DFT results

gaseous Ru(CO)4, 10 Pa in 100 Pa of N2
functional: unimolecular rate theory on ωB97M(2)//PBE0-D3(BJ)
remark: the same calculation in ωB97M-V missed its lab check on main-group rates; faster routes may be missing
log10 of the upper limit to the total single-step unimolecular decomposition rate in s⁻¹ at 100 °C: -6.3
log10 of the upper limit to the total single-step unimolecular decomposition rate in s⁻¹ at 200 °C: -1.0
log10 of the upper limit to the total single-step unimolecular decomposition rate in s⁻¹ at 300 °C: 2.4
log10 of the upper limit to the total single-step unimolecular decomposition rate in s⁻¹ at 400 °C: 4.8
lower-limit temperature for total one-step unimolecular decomposition at 0.01 s⁻¹: 175 °C